| compound | functional | remark | interface separation energy [J m⁻²] |
|---|---|---|---|
| BaPd(010) deposited on LaYO$_3$(100) | r2SCAN+rVV10 | this method failed a lab check: work of separation | 0.75 |
| YP(100) deposited on Th$_3$P$_4$(100) | r2SCAN+rVV10 | this method failed a lab check: work of separation | 1.18 |